According to PBEsol, rutile-type TiO₂ with 1 substitutional Al on the Ti sublattice and 1 interstitial H per 8-formula-unit cell (lowest arrangement found, (110) film clamped to the lattice of SnO2, space group P1) (remark: not checked against measurements) has a softest optical mode frequency at Γ (25 atoms per cell, LO-TO splitting not included) of 55 1/cm and a highest long-wavelength optical phonon frequency (25-atom cell, no longitudinal-transverse splitting) of 3080 1/cm. At the PBEsol level, the perovskite modification of CaSnO₃ (stress-free, space group Pnma) (remark: not checked against measurements) shows a softest optical mode frequency at Γ (20 atoms per cell, LO-TO splitting not included) of 94 1/cm and a highest long-wavelength optical phonon frequency (20-atom cell, no longitudinal-transverse splitting) of 691 1/cm. According to PBEsol, perovskite CaTiO3 with 7 Hf for Ti in 8 formula units (one quasi-random cell, stress-free, space group P-1) (remark: not checked against measurements) has a softest optical mode frequency at Γ (40 atoms per cell, LO-TO splitting not included) of 64 1/cm and a highest long-wavelength optical phonon frequency (40-atom cell, no longitudinal-transverse splitting) of 799 1/cm. According to PBEsol, TiO₂ in its rutile form ((110) film strained 25% of the way to the lattice of SnO2, space group Ima2) (remark: not checked against measurements) has a softest optical mode frequency at Γ (24 atoms per cell, LO-TO splitting not included) of 21 1/cm and a highest long-wavelength optical phonon frequency (24-atom cell, no longitudinal-transverse splitting) of 791 1/cm. According to PBEsol, the anatase polymorph of TiO₂ with 1 O-site vacancy and substitution of 2 Ti by Sc per 16 formula units (lowest arrangement found, stress-free, space group Pm) (remark: not checked against measurements) has a softest optical mode frequency at Γ (47 atoms per cell, LO-TO splitting not included) of 59 1/cm and a highest long-wavelength optical phonon frequency (47-atom cell, no longitudinal-transverse splitting) of 887 1/cm. According to PBEsol, rutile TiO₂ with 1 Ti replaced by Hf in a supercell of 16 formula units (stress-free, space group Fmm2) (remark: not checked against measurements) has a softest optical mode frequency at Γ (48 atoms per cell, LO-TO splitting not included) of 30 1/cm and a highest long-wavelength optical phonon frequency (48-atom cell, no longitudinal-transverse splitting) of 803 1/cm. According to PBEsol, the perovskite modification of BaSnO₃ ((001) film at 0% biaxial strain, space group I4/mcm) (remark: not checked against measurements; its symmetry isn't settled; a negative frequency is imaginary) has a softest optical mode frequency at Γ (20 atoms per cell, LO-TO splitting not included) of -24 1/cm and a highest long-wavelength optical phonon frequency (20-atom cell, no longitudinal-transverse splitting) of 736 1/cm. At the PBEsol level, rutile-type TiO₂ with 2 substitutional In on the Ti sublattice and 2 interstitial H per 8-formula-unit cell (lowest arrangement found, stress-free, space group Ima2) (remark: not checked against measurements) shows a softest optical mode frequency at Γ (26 atoms per cell, LO-TO splitting not included) of 72 1/cm and a highest long-wavelength optical phonon frequency (26-atom cell, no longitudinal-transverse splitting) of 3490 1/cm. At the PBEsol level, Ruddlesden-Popper Sr3Ti2O7 with 4 Ca for Sr in 2 formula units (lowest arrangement found, stress-free, space group Cmc21) (remark: not checked against measurements) shows a softest optical mode frequency at Γ (24 atoms per cell, LO-TO splitting not included) of 71 1/cm and a highest long-wavelength optical phonon frequency (24-atom cell, no longitudinal-transverse splitting) of 802 1/cm. According to PBEsol, the 8-formula-unit perovskite SrHfO₃ cell containing 2 Y in place of Hf and 1 vacant O site (lowest arrangement found, stress-free, space group Pm) (remark: not checked against measurements) has a softest optical mode frequency at Γ (39 atoms per cell, LO-TO splitting not included) of 32 1/cm and a highest long-wavelength optical phonon frequency (39-atom cell, no longitudinal-transverse splitting) of 790 1/cm. According to PBEsol, a (001) superlattice of anatase TiO2 and HfO2 (1 and 1 cation planes in turn, stress-free, space group C2) (remark: not checked against measurements) has a softest optical mode frequency at Γ (12 atoms per cell, LO-TO splitting not included) of 93 1/cm and a highest long-wavelength optical phonon frequency (12-atom cell, no longitudinal-transverse splitting) of 848 1/cm. According to PBEsol, rutile TiO2 with 6 Ge for Ti in 8 formula units (one quasi-random cell, stress-free, space group Imm2) (remark: not checked against measurements) has a softest optical mode frequency at Γ (24 atoms per cell, LO-TO splitting not included) of 30 1/cm and a highest long-wavelength optical phonon frequency (24-atom cell, no longitudinal-transverse splitting) of 820 1/cm. According to PBEsol, the perovskite modification of NdScO₃ (stress-free, space group Pnma) (remark: not checked against measurements) has a softest optical mode frequency at Γ (20 atoms per cell, LO-TO splitting not included) of 89 1/cm and a highest long-wavelength optical phonon frequency (20-atom cell, no longitudinal-transverse splitting) of 660 1/cm. At the PBEsol level, a (100) superlattice of rutile TiO2 and ZrO2 (5 and 1 cation planes in turn, stress-free, space group P2) (remark: not checked against measurements; the rutile cell can't hold a distortion that may lower it) shows a softest optical mode frequency at Γ (36 atoms per cell, LO-TO splitting not included) of 48 1/cm and a highest long-wavelength optical phonon frequency (36-atom cell, no longitudinal-transverse splitting) of 800 1/cm. According to PBEsol, rutile TiO₂ with 2 Ti replaced by Ge in a supercell of 8 formula units (one quasi-random cell, stress-free, space group P1) (remark: not checked against measurements) has a softest optical mode frequency at Γ (24 atoms per cell, LO-TO splitting not included) of 43 1/cm and a highest long-wavelength optical phonon frequency (24-atom cell, no longitudinal-transverse splitting) of 802 1/cm. At the PBEsol level, a rutile-type TiO₂–SnO₂ superlattice with (101) interfaces (2 and 1 cation planes in turn, stress-free, space group P21/c) (remark: not checked against measurements; the rutile cell can't hold a distortion that may lower it) shows a softest optical mode frequency at Γ (36 atoms per cell, LO-TO splitting not included) of 100 1/cm and a highest long-wavelength optical phonon frequency (36-atom cell, no longitudinal-transverse splitting) of 776 1/cm. According to PBEsol, rutile TiO2 with 1 Zr for Ti in 8 formula units ((101) film clamped to the lattice of RuO2, space group P-1) (remark: not checked against measurements; for one orientation of the dopants) has a softest optical mode frequency at Γ (24 atoms per cell, LO-TO splitting not included) of 24 1/cm and a highest long-wavelength optical phonon frequency (24-atom cell, no longitudinal-transverse splitting) of 833 1/cm. According to PBEsol, rutile TiO2 with 1 La for Ti and 1 Ta for Ti in 16 formula units (lowest arrangement found, stress-free, space group P1) (remark: not checked against measurements; the rutile cell is partly reconstructed; the rutile cell can't hold a distortion that may lower it) has a softest optical mode frequency at Γ (48 atoms per cell, LO-TO splitting not included) of 57 1/cm and a highest long-wavelength optical phonon frequency (48-atom cell, no longitudinal-transverse splitting) of 820 1/cm. At the PBEsol level, perovskite-phase BaTiO₃ with Hf occupying 4 of the Ti sites in 8 formula units (one quasi-random cell, stress-free, space group Cc) (remark: not checked against measurements) shows a softest optical mode frequency at Γ (40 atoms per cell, LO-TO splitting not included) of 78 1/cm and a highest long-wavelength optical phonon frequency (40-atom cell, no longitudinal-transverse splitting) of 854 1/cm. According to PBEsol, rock-salt MgO with 1 Sr for Mg in 16 formula units (stress-free, space group Im-3m) (remark: not checked against measurements) has a softest optical mode frequency at Γ (32 atoms per cell, LO-TO splitting not included) of 173 1/cm and a highest long-wavelength optical phonon frequency (32-atom cell, no longitudinal-transverse splitting) of 656 1/cm. According to PBEsol, rutile TiO₂ with 1 Ti replaced by Hf in a supercell of 8 formula units ((110) film at 0% biaxial strain, space group C2/m) (remark: not checked against measurements; for one orientation of the dopants) has a softest optical mode frequency at Γ (24 atoms per cell, LO-TO splitting not included) of 43 1/cm and a highest long-wavelength optical phonon frequency (24-atom cell, no longitudinal-transverse splitting) of 807 1/cm. According to PBEsol, rock-salt MgO ((111) film at -2% biaxial strain, space group R-3m) (remark: not checked against measurements) has a softest optical mode frequency at Γ (16 atoms per cell, LO-TO splitting not included) of 288 1/cm and a highest long-wavelength optical phonon frequency (16-atom cell, no longitudinal-transverse splitting) of 582 1/cm. According to PBEsol, SrTiO₃ in the perovskite structure with 1 H_i and 1 Ti-site Y per 8 f.u. (lowest arrangement found, stress-free, space group P1) (remark: not checked against measurements) has a softest optical mode frequency at Γ (41 atoms per cell, LO-TO splitting not included) of 53 1/cm and a highest long-wavelength optical phonon frequency (41-atom cell, no longitudinal-transverse splitting) of 2735 1/cm. At the PBEsol level, a (001) superlattice of rutile TiO2 and HfO2 (1 and 3 cation planes in turn, stress-free, space group Cmmm) (remark: not checked against measurements) shows a softest optical mode frequency at Γ (24 atoms per cell, LO-TO splitting not included) of 51 1/cm and a highest long-wavelength optical phonon frequency (24-atom cell, no longitudinal-transverse splitting) of 800 1/cm.